formula	space group	functional	result
NaCoRuCl6	No. 5	r2SCAN+U	conduction-band effective mass at 5° from [101] 37 m₀; m_e* along b 42 m₀
Ca2O(OH)2	No. 164	r2SCAN+rVV10	m_e* in the ab plane 0.53 m₀; electron effective mass along the c axis 0.59 m₀
MnCl4	P2/c	r2SCAN+U+rVV10	electron effective mass along [10−1] 2.0 m₀; electron effective mass along [101] 5.2 m₀; m_e* along b 11 m₀
RbEu(SeO4)2	No. 12	DFT-r2SCAN	m_e* along b 16 m₀; m_e* along a 24 m₀
C11H12OS2	No. 2	r2SCAN+rVV10	m_e* at 19° from a 5.5 m₀; electron effective mass at 17° from the c axis 17 m₀
BaN	No. 12	r2SCAN+rVV10	electron effective mass perpendicular to the ab plane 1.7 m₀; m_e* along b 1.9 m₀; m_e* along a 3.1 m₀
Ca2Ta2O7	No. 4	DFT-r2SCAN	m_e* along a 0.71 m₀; m_e* along b 2.1 m₀; electron effective mass perpendicular to the ab plane 13 m₀
Na3Tm2ScTe6	No. 12	r2SCAN+rVV10	m_e* along b 0.47 m₀; m_e* at 4° from a 0.50 m₀; electron mass 4° off the ab-plane normal 0.87 m₀
BaAl2Br8	No. 13	r2SCAN+rVV10	electron effective mass at 3° from the c axis 0.34 m₀; m_e* along b 0.50 m₀; conduction-band effective mass 3° off the bc-plane normal 0.89 m₀
ReP2O7	P21	DFT-r2SCAN	conduction-band effective mass at 4° from [10−1] 3.8 m₀; m_e* along b 4.2 m₀; conduction-band effective mass at 17° from [101] 25 m₀
KNa5Bi2	No. 156	r2SCAN+rVV10	m_e* in the ab plane 0.056 m₀; electron effective mass along the c axis 0.087 m₀
Tl3PaPu3S8	R-3m	r2SCAN+rVV10	m_e* in the ab plane 25 m₀
Cs8HBr4Cl3	No. 166	r2SCAN+rVV10	m_e* in the ab plane 0.58 m₀; electron effective mass along the c axis 0.57 m₀
C15H12BrNO	No. 4	r2SCAN+rVV10	m_e* at 4° from a 6.4 m₀; m_e* along b 26 m₀; electron mass 4° off the ab-plane normal 46 m₀
β-Eu2SiO4	-	DFT-r2SCAN	conduction-band effective mass at 24° from [101] 0.44 m₀; conduction-band effective mass at 15° from [10−1] 0.50 m₀; m_e* along b 0.54 m₀
Pb(O2)Br2	C2/m	r2SCAN+rVV10	conduction-band effective mass at 3° from [10−1] 16 m₀; m_e* along b 19 m₀; conduction-band effective mass at 6° from [101] 44 m₀
Rb2PbSnBr6	No. 14	r2SCAN+rVV10	m_e* along a 0.28 m₀; m_e* along b 0.35 m₀; electron effective mass perpendicular to the ab plane 1.8 m₀
LiNbO3-type ZnSnO3	R3c	DFT-r2SCAN	m_e* in the ab plane 0.23 m₀; electron effective mass along the c axis 0.23 m₀
ScRuH3	No. 36	DFT-r2SCAN	m_e* along a 0.23 m₀; electron effective mass along the c axis 4.6 m₀; m_e* along b 14 m₀
CsTbTe4	No. 125	r2SCAN+rVV10	m_e* in the ab plane 0.41 m₀; electron effective mass along the c axis 4.3 m₀
Cs2RbF3	No. 139	DFT-r2SCAN	m_e* in the ab plane 0.46 m₀; electron effective mass along the c axis 0.45 m₀
Al10Si2O19	No. 6	DFT-r2SCAN	m_e* along b 0.42 m₀; m_e* along a 0.67 m₀; electron effective mass along the c axis 1.4 m₀
γ-BaAlF5	-	DFT-r2SCAN	m_e* along b 0.48 m₀; conduction-band effective mass at 3° from [10−1] 0.54 m₀; conduction-band effective mass at 23° from [101] 0.55 m₀
Cd2AuPuO6	No. 12	DFT-r2SCAN	m_e* at 17° from a 1.5 m₀; m_e* along b 2.1 m₀; electron mass 17° off the ab-plane normal 7.4 m₀
K2Co(NO2)2Cl2	P-1	r2SCAN+U	m_e* at 5° from a 8.9 m₀; electron effective mass along [01−1] 29 m₀
RbCo2PdBr8	No. 2	r2SCAN+U+rVV10	m_e* at 6° from a 3.3 m₀; effective mass of electrons (14° from the normal to the a–c plane) 18 m₀; conduction-band effective mass at 14° from [1−1−1] 24 m₀
BiSb3S6	No. 11	r2SCAN+rVV10	m_e* along b 0.24 m₀; electron effective mass at 3° from the c axis 0.35 m₀; conduction-band effective mass 3° off the bc-plane normal 2.2 m₀
C4H4IN3	No. 64	r2SCAN+rVV10	m_e* along b 1.8 m₀; m_e* along a 2.5 m₀; electron effective mass along the c axis 7.4 m₀
Rb2RaCd2O4	No. 12	DFT-r2SCAN	electron mass 20° off the ab-plane normal 0.28 m₀; electron effective mass along [10−1] 0.54 m₀; m_e* along b 0.56 m₀
KLiBiF6	P-31c	DFT-r2SCAN	m_e* in the ab plane 1.5 m₀; electron effective mass along the c axis 2.9 m₀
La3(TeO6)(BO3)	No. 173	DFT-r2SCAN	m_e* in the ab plane 1.4 m₀; electron effective mass along the c axis 1.6 m₀
Ca2Ti3O8	No. 12	DFT-r2SCAN	electron effective mass at 6° from the c axis 1.6 m₀; m_e* along b 1.9 m₀; conduction-band effective mass 6° off the bc-plane normal 6.2 m₀